DFT results

- tetragonal Pd5AgAs (space group No. 123): r2SCAN meta-GGA color coordinate L* 79, CIELAB a* -1, colour coordinate b* 2, C* value in CIELAB color space 2
- C4H8F2O6Pb2S2 (space group C2/c): r²SCAN shifted to the HSE06 gap+SOC photon energy at which the direct absorption coefficient reaches 1 μm⁻¹ 5.35 eV, theoretical onset energy in excess of the band gap E_g 0.04 eV, photon energy at which the direct absorption coefficient reaches 10 μm⁻¹ 5.40 eV, direct absorption coefficient at 589 nm 0.00 per μm, ideal solar cell efficiency for a 0.5 μm thick absorber with direct absorption only 0.0 %
- orthorhombic rubidium ruthenate(VI) (space group No. 62): r2SCAN meta-GGA shortest Ru–O distance 1.76 Å, shortest Rb–O distance 2.78 Å
- VMnCoSi (space group F-43m): r2SCAN meta-GGA shortest Co–Si distance 2.43 Å, shortest Mn–Si distance 2.43 Å, shortest V–Mn distance 2.43 Å
- V2P (space group Pnma): r2SCAN meta-GGA C11 346 GPa, C12 174 GPa, C13 143 GPa, C22 315 GPa, C23 141 GPa, C33 396 GPa
- Sc5Bi3N (space group P63/mcm): r2SCAN meta-GGA heat of formation -0.99 eV/atom
- hexagonal K3Ta3O6(BO3)2 (space group No. 189): r2SCAN meta-GGA shear modulus of elasticity 65.0 GPa, modulus of elasticity in tension 172 GPa, Poisson's ratio 0.33, density ρ 5.54 g/cm^3, B 165 GPa, universal elastic anisotropy index 3.2; vs experimental value: density 5.61 g/cm³ (single crystal, measured density)
- monoclinic LaRuZn2 (space group No. 15): r2SCAN meta-GGA ε″ (interband, 0.5 eV) 30, ε″ (interband, 0.75 eV) 22, ε″ (interband, 1 eV) 27, ε″ (interband, 1.25 eV) 38, ε″ (interband, 1.5 eV) 34, ε″ (interband, 2 eV) 25